formula & space group & theory & remark & largest atomic moment [μB] & magnetisation [T] & lead of parallel spins over the best other order [meV per magnetic atom] \\
\hline
LaVF$_7$ & P2$_1$2$_1$2$_1$ & r2SCAN+U+rVV10 & the magnetic order is undecided & 0.77 & 0.09 & 0.0 \\